Q: What does r2SCAN meta-GGA give for BaAu6Sn4 intermetallic (P-6, #174)?
A: The ħω_p (intraband, unscreened) is 3.71 eV, the lowest of the three principal unscreened plasma energies is 3.00 eV, the energy of the lowest plasmon mode is 11.17 eV, the −Re(ε)/Im(ε) at a wavelength of 633 nm is 0.65, the solar absorptance at zero transmittance is 30 % and the VLT (10 nm film) is 25 %.

Task: estimate the HSE06 hybrid DFT result for RbCu2RhCl8 (rubidium copper rhodium chloride) (P-3, #147).
Answer: computed minimum direct band gap 1.86 eV